crystal; case; functional; remark; result
an extra Ti atom in hydrogenated amorphous silicon carbonitride (SiCN:H) with 39% H; charge +3, Fermi level at mid-gap, mean over cells' lowest sites; r2SCAN meta-GGA; "not checked against measurements; the glass is a bond-switching model; the glass settled further in some cells"; "solution energy (against bulk Ti) 4.57 eV; solution energy (against a free Ti atom) -0.07 eV"
the gas-phase dissociation TeH(hmds)⁺ → TeH + hmds⁺ (rearranged); hmds: bis(trimethylsilyl)amido; ωB97M-V//ωB97X-D3(BJ); not checked against measurements; dissociation energy at 0 K 0.56 eV
Ir(acac)2(ad) + O(ad) → Ir(CH3C(O)CHC(CH2)O)(acac)(ad) + OH(ad) on the (100) face of iridium; acac: acetylacetonate; RPBE//rev-vdW-DF2; this method puts whole depositions too far uphill; reaction energy (each species adsorbed separately) -0.47 eV
rutile (titanium dioxide); Pt substitutional on Ti, net spin 1 μB at charge -1 and 0 μB at charge -2; HISS; "the spin is unsure; a lower electronic state was found; depends on the cell's size; such values missed their lab check"; "relaxation energy (charge -1, from the geometry of charge -2) 0.54 eV; Huang Rhys factor (charge -1, from the geometry of charge -2) 7.5; effective phonon energy (charge -1, along the -1/-2 configuration coordinate) 58 meV; relaxation energy (charge -2, from the geometry of charge -1) 0.45 eV; Huang Rhys factor (charge -2, from the geometry of charge -1) 6.3; effective phonon energy (charge -2, along the -1/-2 configuration coordinate) 53 meV"
amorphous In-Zn oxide (In:Zn = 1:2); "O atom (bonded to 2 In and 2 Zn; 3.83 Å from the defect) at an O vacancy (charge +2; the missing O was bonded to 2 In and 2 Zn; nearest metals In at 2.2 Å, Zn at 2.2 Å, In at 2.3 Å, Zn at 2.8 Å and Zn at 3.4 Å)"; HSE06 on r2SCAN geometries; "such values missed their lab check; a learned potential made the glass"; quadrupole coupling C_Q of ¹⁷O 1.66 MHz
cubic indium oxide; Ti-vacancy pair (Ti_In–Vac_In), on the In site with 6 O neighbours at a mean 2.18 Å and the In site with 6 O neighbours at a mean 2.19 Å, net spin 1 μB at charge -1 and 0 μB at charge -2, in a metastable form at charge -1; HSE06 hybrid DFT; "one charge is never the lowest (negative U); such values missed their lab check"; "relaxation energy (charge -1, from the geometry of charge -2) 0.91 eV; Huang Rhys factor (charge -1, from the geometry of charge -2) 28; effective phonon energy (charge -1, along the -1/-2 configuration coordinate) 28 meV; relaxation energy (charge -2, from the geometry of charge -1) 1.15 eV; Huang Rhys factor (charge -2, from the geometry of charge -1) 32; effective phonon energy (charge -2, along the -1/-2 configuration coordinate) 32 meV"
the reaction MoO2Cl2* → MoOCl2* + O* on Mo(110) precovered with 14.3 Al per nm²; 1.12 nm² cell; harmonic transition-state theory on r2SCAN+rVV10//rev-vdW-DF2; "the same calculation in rev-vdW-DF2 missed its lab check on clean surfaces' barriers; it may split as it lands; may be too fast, as any rise to the separated fragments isn't counted"; "log10 of the forward rate constant in s⁻¹ (200 °C) 2.9; log10 of the forward rate constant in s⁻¹ (300 °C) 4.8; log10 of the forward rate constant in s⁻¹ (400 °C) 6.1"
H-Ge(111) surface with each top Ge atom singly terminated; etch step (*Ge)GeF3 + HF(g) → *GeH + GeF4(g) (HF breaking the last Ge-Ge back bond), 1.25 nm² cell; r2SCAN+rVV10; not checked against measurements; "adsorption energy before reaction (negative if bound) -0.40 eV; reaction energy (from the separated reactants to the separated products) 0.52 eV; reaction energy (from the separated reactants to the adsorbed products, before desorption) 0.32 eV; desorption energy of the gaseous product 0.20 eV"
beta-silicon nitride; C-Ti pair (C_Si–Ti_Si), charge -1, spin 1/2, about Cs symmetry, nucleus: Si with 4 N at 1.71 to 1.73 Å, 3.15 Å from the atom with the most spin; HSE06 hybrid DFT; the isotropic part lacks core polarization; "principal ²⁹Si hyperfine value (smallest in size) -6.54 MHz; principal ²⁹Si hyperfine value (middle in size) -7.13 MHz; principal ²⁹Si hyperfine value (largest in size) -9.11 MHz"
amorphous oxide of In and Ga in the atomic ratio 1:2; O atom (neighbours Ga at 1.90 Å (which has 5 O), Ga at 1.91 Å (5 O), In at 2.15 Å (5 O)), defect-free, quenched sample 5; r2SCAN ΔSCF; "not checked against measurements; a learned potential made the glass"; core-level O 1s binding-energy shift (relative to its element's mean in the defect-free film) -0.65 eV
gaseous Si(NMe2)3(OH); name: tris(dimethylamino)(hydroxy)silane; G0W0@ωB97X-D3(BJ)//ωB97X-D3(BJ); not checked against measurements; "binding energy of occupied level 17 (counted from the highest, with levels of like energy grouped) 20.1 eV; binding energy of occupied level 18 (counted from the highest, with levels of like energy grouped) 21.1 eV; binding energy of occupied level 19 (counted from the highest, with levels of like energy grouped) 22.8 eV; binding energy of occupied level 20 (counted from the highest, with levels of like energy grouped) 27.3 eV; binding energy of occupied level 21 (counted from the highest, with levels of like energy grouped) 27.9 eV; binding energy of occupied level 22 (counted from the highest, with levels of like energy grouped) 30.9 eV"
amorphous oxide of In and Zn in the atomic ratio 1:3; "Zn atom (bonded to 5 O; 3.62 Å from the defect) at an O vacancy (charge +2; the missing O was bonded to 1 In and 3 Zn; nearest metals Zn at 2.3 Å, In at 2.3 Å, Zn at 2.6 Å, Zn at 2.7 Å and Zn at 2.7 Å)"; HSE06 on r2SCAN geometries; "such values missed their lab check; a learned potential made the glass; the sign means little, as η is near 1"; quadrupole coupling C_Q of ⁶⁷Zn 20.3 MHz
thermal ALD of TaSi2 on Si-terminated TaSi2(10-12) from TaH3Cp2, then SiCl4, then H2; doses: 10 Pa for 2 s then 100 Pa for 10 s then 100 Pa for 10 s, with 5 s purges; a mean-field microkinetic model on optB88-vdW//rev-vdW-DF2 (worse than guessing on published processes); "this model missed its lab check; the model has no sink for the precursor's carbon, so any that stays limits growth; saturation is unsure, as dense layers rebuild the surface; no growth of TaSi2, with solid SiC favoured; that may be false, as this functional puts deposition too far uphill"; "net Si growth per cycle (300 °C) 0.00 atoms/nm²; net Ta growth per cycle (300 °C) 0.00 atoms/nm²"
amorphous oxide of Ga and Zn in the atomic ratio 1:1; "Ga atom (neighbours O at 1.85, 1.88, 1.92 and 2.19 Å; H at 1.61 Å; nearest metal Ga at 2.86 Å; 1.61 Å from the defect) at an O vacancy holding two H (charge 0; as two H on metals; the missing O was bonded to 2 Ga and 1 Zn; nearest metals Ga at 1.8 Å, Ga at 1.9 Å, Zn at 2.4 Å, Zn at 2.6 Å and Ga at 3.4 Å)"; LAK on r2SCAN geometries; "such values missed their lab check; a learned potential made the glass; includes a lasting rearrangement of the glass"; "quadrupole coupling C_Q of ⁷¹Ga -17.3 MHz; field-gradient asymmetry η 0.39"
monoclinic (P21/c) Hf0.5Zr0.5O2 with Ge on 6.25% of the cation sites and Ce on 6.25% of the cation sites; stress-free, one quasi-random Hf14Zr14Ge2Ce2O64 cell; HSE06 hybrid DFT; not checked against measurements; mean optical permittivity 4.42
Si(100)-(2×1), with one Cl on each dimer atom; "etch step (*Si)2(*SiCl)CCl + Cl(g) → (*Si)(*SiCl)CCl2 + *Si• (Cl• breaking the C-Si back bond, from the C side; C in place of the reacting Si atom), 1.18 nm² cell"; rev-vdW-DF2//r2SCAN+rVV10; "not checked against measurements; without the halogen atom's spin-orbit coupling"; adsorption energy before reaction (negative if bound) -0.48 eV